First-principles data

detailed balance with unit sticking on RPBE//rev-vdW-DF2 run on MoOCl4 adsorbate on a Mo/Si-terminated (110) slab of tetragonal MoSi2 (remark: the same calculation in rev-vdW-DF2 missed its lab check on binding energies) finished: lg(k_des/s⁻¹) at T = 200 °C = -13.8, lg(k_des/s⁻¹) at T = 300 °C = -8.4, lg(k_des/s⁻¹) at T = 400 °C = -4.5
r²SCAN-D4/SMD//B3LYP-D4 with no outer waters run on aqueous conversion of [Zr(HPO4)(H2PO4)(OH)(H2O)4] (pentagonal bipyramidal, singlet, ligand bound by 2 phosphoryl O, protonated at phosphoryl O ×3) to [Zr(HPO4)(H2PO4)(OH)(H2O)3] (pentagonal bipyramidal, singlet, ligand bound by 3 phosphoryl O, protonated at phosphoryl O ×3), balanced by liquid water; ligand, in any protonation state: phosphate (remark: not checked against measurements) finished: standard Gibbs energy change (ΔG°, 25 °C) = -12.4 kJ/mol
HSE run on intralayer N interstitial in free-standing monolayer 2H-MoTe2 (remark: the defect holds the carrier little better than the perfect sheet does; the same atoms are lower as another defect; a charge is only barely stable; such values missed their lab check) finished: (-/0) CTL above the VBM = 1.55 eV, (-/0) CTL below the CBM = 0.02 eV, vacuum-referenced (0/-1) charge transition level = -3.66 eV
harmonic transition-state theory on optB88-vdW//rev-vdW-DF2 run on surface dissociation step CH3O* + * → CH3* + O* on Al/Ir-terminated IrAl(110) (remark: the same calculation in rev-vdW-DF2 missed its lab check on barriers) finished: decadic logarithm of the forward rate coefficient in s⁻¹ at 200 °C = -1.8, decadic logarithm of the forward rate coefficient in s⁻¹ at 300 °C = 0.9, decadic logarithm of the forward rate coefficient in s⁻¹ at 400 °C = 2.8, log10 of the backward rate constant in site⁻¹ s⁻¹ at 300 °C and unit coverages = -3.1
HSE06-D3(BJ)//r²SCAN+rVV10 run on amorphous SiO2 with 4.1 OH per nm², reaction [CH3O3S]* + HfCp(NMe2)3 → NMe2* + [CH3O3S]Hf(C5H5)(NMe2)2 (HfCp(NMe2)3 = (cyclopentadienyl)tris(dimethylamido)hafnium) at a full inhibitor layer of methanesulfonic acid (bound by MeSO3H + OH* → CH3SO3* + H2O; 3.4 per nm²), 1.45 nm² cell (remark: not checked against measurements; one patch of a glass that a learned potential made; the slab has a lower form) finished: final-state energy with products adsorbed, relative to reactants at infinite separation = -1.45 eV, overall reaction energy, separated reactants to separated products = -0.45 eV
PBE0-D3(BJ) run on gas-phase reaction W(OMe)6 → WH(OMe)5 + HCHO (remark: not checked against measurements) finished: ΔH‡ (298 K), one step = 229.4 kJ/mol, STS − S_reactants at 298 K and 1 bar, single step = -2 J/(mol K)
transition-state theory on r²SCAN+rVV10 run on Si(100)-(2×1), with one H on each dimer atom, reaction Si-H* + Ru(cymene)(chd) → Si-Ru(chd)(cymene·H)* (Ru(cymene)(chd) = (1,3-cyclohexadiene)(p-cymene)ruthenium), 1.18 nm² cell, gas at 10 Pa (remark: this method missed its lab check on sticking probabilities; a higher saddle may lie on the way; a lower path may exist; crowded by its periodic images; with estimated vibrations) finished: log10 of the pre-exponential factor for the reaction from the adsorbed state in s⁻¹ at 250 °C = 13.0, decadic logarithm of the rate coefficient in s⁻¹ for reaction out of the adsorbed state at 250 °C = 3.7
CCSD(T)//ωB97X-D3(BJ) run on dissociative ionization of gas-phase SF3Cl by electron impact to give SF3⁺ + Cl + 2e⁻ (remark: not checked against measurements) finished: thermochemical onset at 0 K = 10.59 eV
rev-vdW-DF2 on r²SCAN+rVV10 geometries run on one cesium atom on free-standing monolayer 1H-MoS2 with oxygen in place of one sulfur of the upper face (remark: not checked against measurements) finished: crossing barrier from the upper face to the lower face, with the landed adatom as initial state = 13.03 eV, crossing barrier from the lower face to the upper face, with the landed adatom as initial state = 12.54 eV
ωB97M-V//PBE0-D3(BJ) run on the gas-phase reaction HfCl(OH)3 → Hf(OH)3 + Cl (remark: not checked against measurements) finished: BDE at 298 K = 519.0 kJ/mol, Gibbs free energy change of the reaction at 298 K and 1 bar = 481 kJ/mol, Gibbs free energy change of the reaction at 500 K and 1 bar = 456 kJ/mol, Gibbs free energy change of the reaction at 700 K and 1 bar = 432 kJ/mol
rev-vdW-DF2//r²SCAN+rVV10 run on CuCl2 (001), reaction Cu(C2H5)* + Cl* + C2H6(g) → Cu(C2H5)2* + HCl(g) at a top Cu atom (originally bonded to 4 Cl), surface area of 1.67 nm² per cell (remark: not checked against measurements; a lower magnetic state may exist; a state may be metastable; an electron also moves, which the equation doesn't show; its electronic state is in doubt) finished: reaction energy of the ligand's uptake = 1.39 eV
GGA-PBEsol run on Pca21-phase HfO2 doped with 3.12% La and 3.12% Sc (cation-site basis) and containing 1.56% compensating O vacancies (O-site basis), relaxed lattice parameters and positions (zero stress), one Hf30LaScO63 SQS, no configurational averaging finished: one third of the trace of the static dielectric tensor at fixed strain = 22.8, εa at fixed strain (static, long axis) = 20.6, clamped static relative permittivity along b = 24.3, εcc(0) at fixed strain, c being the polar axis = 23.5
LAK on r²SCAN geometries run on amorphous InGaZnO4 of low density (4.75 g/cm³), O atom (bonded to 2 In and 1 Zn; 3.52 Å from the defect) at an O vacancy holding one H (charge -1; as H on metal; the missing O was bonded to 1 In, 1 Ga and 1 Zn; nearest metals In at 1.7 Å, Zn at 1.8 Å, Ga at 2.3 Å, In at 3.7 Å and In at 4.2 Å) (remark: such values missed their lab check; a learned potential made the glass; metals trap two of the electrons, and in HSE06 such forms are almost never as stable as charge +1) finished: NQCC C_Q for ¹⁷O = 4.57 MHz
r²SCAN+rVV10 run on wurtzite ZnO doped with 8.33% Sr on the cation sites, relaxed lattice parameters and positions (zero stress), one Zn44Sr4O48 SQS, no configurational averaging finished: average Bader charge of Zn = 1.28 e, average Bader charge of Sr = 1.55 e, average Bader charge of O = -1.30 e
RPBE on rescaled rev-vdW-DF2 geometries run on Ag in place of one Si atom 4.2 Å below the Ru/Si-terminated CsCl-type RuSi(110) surface (remark: the same calculation in rev-vdW-DF2 missed its lab check on pure metals) finished: formation energy of substitutional Ag on the Si site (referenced to the elemental solids) = 2.94 eV
r²SCAN+rVV10 run on isolated slab with 5 metal-atom layers built from bulk ferroelectric Pca21 HfO2 in the (111) orientation, polar axis along c, under -3% biaxial strain, 1 OH⁻ adsorbed on the positive surface and 1 H⁺ on the negative surface per 42 Å² cell (remark: not checked against measurements; sensitive to the arrangement of H; the k-mesh can miss a band edge) finished: ionization potential of the positively poled surface = 6.56 eV, ionization energy (IE) at the face with negative polarization charge = 6.53 eV, Eea (positively polarised face) = 1.89 eV, electron affinity (negative polarization face) = 1.85 eV, computed Eg (counting any surface states) = 4.7 eV